Calculated properties

[r2SCAN] theta-Al2O3 (C2/m), F on O's site next to N on O's site, in its lowest form at each charge (remark: not checked against measurements): relaxation volume (charge state -2, electron reservoir at the VBM) = 9.8 Å3, relaxation volume in charge state -2 with the Fermi level at the conduction band minimum = -4.5 Å3, change in formation energy per unit tensile biaxial strain in the (001) plane for charge state -2 with the Fermi level at the valence band maximum = -214 meV/%, strain derivative of the defect formation energy under uniaxial tension along [100], charge state -2, Fermi level at the VBM = -67 meV/%
[HSE06] zincblende silicon carbide, As in an interstitial position, in the lowest form on its migration path (remark: a rival form or path lies close; not checked against measurements): relaxation volume (charge state +1, electron reservoir at the VBM) = 27.5 Å3, relaxation volume in charge state +1 with the Fermi level at the conduction band minimum = 27.1 Å3
[HSE06] diamond cubic Si (Fd-3m), interstitial Cr, in its lowest form at each charge: relaxation volume (charge state +1, electron reservoir at the VBM) = 8.9 Å3, relaxation volume in charge state +1 with the Fermi level at the conduction band minimum = 6.0 Å3, change in formation energy per unit tensile biaxial strain in the (001) plane for charge state +1 with the Fermi level at the valence band maximum = -68 meV/%, strain derivative of the defect formation energy under uniaxial tension along [110], charge state +1, Fermi level at the VBM = -32 meV/%
[HSE06] HfO2 (Pca21), C on O's site next to a vacancy of O, in its lowest form at each charge (remark: an unsure charge correction; not checked against measurements): relaxation volume (charge state -4, electron reservoir at the VBM) = 11.2 Å3, relaxation volume in charge state -4 with the Fermi level at the conduction band minimum = 5.6 Å3
[DD-r2SCAN] aluminum nitride, vacancy-Ge pair (V_Al–Ge_Al), in its lowest form at each charge (remark: not checked against measurements): relaxation volume (charge state -1, electron reservoir at the VBM) = 3.9 Å3, relaxation volume in charge state -1 with the Fermi level at the conduction band minimum = -3.2 Å3, change in formation energy per unit tensile biaxial strain in the (001) plane for charge state -1 with the Fermi level at the valence band maximum = -248 meV/%, minimum ∂E_form/∂ε over orientations, uniaxial tension along [100] with lateral relaxation, charge state -1, Fermi level at Ev = -90 meV/%, maximum strain derivative of the defect formation energy over orientations, uniaxial tension along [100], charge state -1, Fermi level at the VBM = -88 meV/%
[DD-r2SCAN] IGZO (P2/m, no. 10), Zn-W pair (Zn_Ga–W_In), with its cations ordered, in its lowest form at each charge (remark: not checked against measurements): relaxation volume (charge state +2, electron reservoir at the VBM) = 8.5 Å3, relaxation volume in charge state +2 with the Fermi level at the conduction band minimum = 15.8 Å3, change in formation energy per unit tensile biaxial strain in the (001) plane for charge state +2 with the Fermi level at the valence band maximum = 147 meV/%, strain derivative of the defect formation energy under uniaxial tension along [100], charge state +2, Fermi level at the VBM = -7 meV/%
[HSE06] monoclinic ZrO2 (P21/c), Pb on Zr's site, in its lowest form at each charge (remark: not checked against measurements): relaxation volume (charge state +1, electron reservoir at the VBM) = 5.0 Å3, relaxation volume in charge state +1 with the Fermi level at the conduction band minimum = 4.4 Å3
[r2SCAN] Al3Zr (I4/mmm), interstitial Zr, in an open site, not as a dumbbell, lowest such form found, D023 structure: defect relaxation volume (128-site supercell) = 29.1 Å3
[r2SCAN] HZO (Pc, no. 7), Ag in an interstitial position, an ordered alloy, in the lowest form on its migration path (remark: a rival form or path lies close; not checked against measurements): relaxation volume (charge state +1, electron reservoir at the VBM) = 17.4 Å3, relaxation volume in charge state +1 with the Fermi level at the conduction band minimum = 19.4 Å3
[r2SCAN] MnP-type NiSi (Pnma), Co on Ni's site next to a vacancy of Ni, in the lowest form on its migration path (remark: a rival form or path lies close; not checked against measurements): relaxation volume = -5.0 Å3
[DD-r2SCAN] gallium(III) nitride, As in an interstitial position, in the lowest form on its migration path (remark: a rival form or path lies close; not checked against measurements): relaxation volume (charge state +3, electron reservoir at the VBM) = 21.9 Å3, relaxation volume in charge state +3 with the Fermi level at the conduction band minimum = 40.0 Å3
[HSE06] β-Si3N4 (P63/m), Sn on Si's site, in its lowest form at each charge (remark: not checked against measurements): relaxation volume (charge state -2, electron reservoir at the VBM) = 10.1 Å3, relaxation volume in charge state -2 with the Fermi level at the conduction band minimum = 5.7 Å3, change in formation energy per unit tensile biaxial strain in the (001) plane for charge state -2 with the Fermi level at the valence band maximum = -343 meV/%, minimum ∂E_form/∂ε over orientations, uniaxial tension along [100] with lateral relaxation, charge state -2, Fermi level at Ev = -239 meV/%, maximum strain derivative of the defect formation energy over orientations, uniaxial tension along [100], charge state -2, Fermi level at the VBM = 28 meV/%